First-principles data

PBEsol run on Co1 Ga1 Mn1 (I4mm, #107) finished: magnetic moment per atom = 1.4 μB/atom
PBEsol run on Ca1 Ge2 Mn1 Ni1 (I-4m2, #119) finished: magnetic moment per atom = 0.5 μB/atom